{"formula": "monoclinic vanadium dioxyfluoride (VO2F)", "sg": "Cc", "xc": "r2SCAN+rVV10", "lowest optic-mode frequency ω_opt,min [cm⁻¹]": 101, "highest zone-centre phonon wavenumber with the longitudinal-optical (LO) correction [cm⁻¹]": 1049}